Computed values

Compound  Space group  Case  Functional  Remark  Result
wurtzite ZnO with Li on 16.7% of the cation sites and Sc on 16.7% of the cation sites  -  stress-free, one quasi-random Zn32Li8Sc8O48 cell  HSE06  not checked against measurements  static dielectric constant perpendicular to c at fixed strain 8.75; static k value along c at fixed strain 13.69
gas-phase dissociative ionization e⁻ + ZnEt(NEtMe) → ZnEt + NEtMe⁺ (rearranged) + 2 e⁻  -  -  ωB97M-V//ωB97X-D3(BJ)  not checked against measurements  thermodynamic threshold (T = 0 K) 8.14 eV
Mn-doped 2H-WS2 monolayer (free-standing) with Mn replacing W and a neighbouring adsorbed H atom  -  -  HSE06  a hybrid suits the metal reservoir poorly; not checked against measurements  formation energy when neutral (from α-Mn, H2 gas and bcc W) 2.89 eV
electron-induced cleavage of a free MoF5(NH2) molecule into neutral MoF5, the NH2⁺ fragment ion and 2 outgoing electrons  -  -  PBE0-D3(BJ)//ωB97X-D3(BJ)  not checked against measurements  thermodynamic threshold (T = 0 K) 13.21 eV
o-hafnium(IV) oxide  Pca2_1  N_O–Si_Hf pair, in its lowest form at each charge  r²SCAN  its two charges lie on unlike sites or axes; not checked against measurements  (−1/+1) charge transition level above the VBM 1.48 eV; pressure dependence of the (+1/-1) level above EV, d(ET − EV)/dP 5 meV/GPa; shift per unit pressure of the (+1/-1) trap depth measured from the conduction band edge, EC − ET 6 meV/GPa
AlN(0001) with 0.75 ML OH and 0.25 ML H2O on the top-layer Al atoms  -  band of the rock of OH2 bonded to Al (3 modes per cell), 1.0 nm² cell  r2SCAN+rVV10  the slab has an unscreened polarization field; noisy force constants  ω_harm (intensity-weighted mean) 1143 1/cm; vibrational wavenumber in the harmonic approximation with hydrogen exchanged for deuterium 835 1/cm
tungsten monocarbide  P-6m2  freestanding 1.85-nm-thick (0001)-oriented thin film, 13 atomic layers, both faces W-terminated, 300 K, current along [11-20]  PBEsol on rescaled r2SCAN geometries  not checked against measurements  ballistic conductance per unit width for a Fermi level shift of -0.2 eV 10.6 G₀/nm; ballistic conductance per unit width for a Fermi level shift of -0.1 eV 9.99 G₀/nm; ballistic conductance per unit width for a Fermi level shift of +0.1 eV 7.91 G₀/nm; ballistic conductance per unit width for a Fermi level shift of +0.2 eV 7.55 G₀/nm
Al(CH3)2 on the Al-terminated CuAl2(001) slab (θ phase, initial Cu adatom density 21.9 per nm²)  -  1.46 nm² cell  rev-vdW-DF2  the surface itself rearranges; the layer rearranges into a lower form than its reference; an adsorbed state may be short-lived; the layer has a lower arrangement that the search missed; the layer is metastable  minimum adsorbate–surface Al–Cu distance 2.45 Å; minimum adsorbate–surface C–Cu distance 2.27 Å; longest aluminum-carbon bond length in the adsorbate 2.04 Å; longest carbon-hydrogen bond length in the adsorbate 1.12 Å
InGaZnO4  P2/m  Sn on Ga's site next to a vacancy of Ga, Ga and Zn ordered in rows, charge -1, spin 1/2, about C1 symmetry, nucleus: O with 1 Ga at 1.88 Å and 1 Zn at 1.99 Å, with the most spin  HSE06  this charge is never the stable one  oxygen-17 hyperfine interaction tensor eigenvalue closest to zero 76.2 MHz; intermediate-magnitude principal value of the ¹⁷O hyperfine tensor 77.4 MHz; largest-magnitude principal value of the ¹⁷O hyperfine tensor -292 MHz; core spin-polarisation contribution to A_iso(¹⁷O) 106 MHz
beta-Si3N4 (0001) surface, 6.0 NH2/nm² + 6.0 NH/nm²  -  reaction N-H* + Si(OEt)4 → N-Si(OEt)3* + EtOH (first ligand exchange), 1.50 nm² cell  rev-vdW-DF2//r2SCAN+rVV10  r2SCAN+rVV10 missed its lab check on barriers; a higher saddle may lie on the way  activation energy from the adsorbed state 1.18 eV; relative energy of the transition state (zero = separated reactants) 0.44 eV; reverse reaction barrier relative to the adsorbed product state 0.72 eV; Ea,overall incl. desorption (largest energy increase from any state to a later one) 1.18 eV
cubic BAs  F-43m  Sn on As's site  DD-RSH-CAM  this charge state isn't settled  nearest-neighbor Sn-B distance (charge state +1) 2.17 Å; off-centre displacement of the Sn atom at charge +1 0.04 Å; nearest-neighbor Sn-B distance (charge state 0) 2.18 Å; off-centre displacement of the Sn atom at charge 0 0.03 Å
AlCu3  Pmmn  vacancy-mediated Cu self-diffusion jump, 2.56 Å jump with fractional vector -0.5, 0, -0.33, from the 4e Cu site to an equivalent one, with the a axis shorter than b  RPBE  not checked against measurements  forward hop barrier 0.70 eV
cleavage of the Ge–Si bond by aqueous HF2⁻ in the GeHF2-SiH3 cluster model of SiGe  -  3 further explicit waters, etchant at 1 mol/L, associative path  PBE0-D3(BJ)/SMD//B3LYP-D4  this method missed its lab check; no saddle was found, so a constrained structure stands in for it  Gibbs free energy difference ΔG at 25 °C of transition state 1 (Ge-F formation accompanied by H transfer) with respect to the sum of the isolated reactants 31.9 kJ/mol
gas-phase reaction ScCl2Br → ScCl2 + Br  -  -  a collision-limit estimate on ωB97M(2)//PBE0-D3(BJ)  not checked against measurements  maximum possible log10 k∞ at 200 °C, k∞ in s⁻¹ -31.1; maximum possible log10 k∞ at 300 °C, k∞ in s⁻¹ -22.8; maximum possible log10 k∞ at 400 °C, k∞ in s⁻¹ -17.0
gas-phase reaction ScEt3 + H2O → ScEt2(OH) + C2H6  -  -  CCSD(T)//PBE0-D3(BJ)  not checked against measurements; the reactants first form a complex; the barrier from the reactants' complex may be much higher  ΔH‡ (298 K), one step, relative to separated reactants -78.4 kJ/mol
gaseous NiCpI  -  -  ωB97X-D3(BJ)  -  permanent dipole moment 4.01 D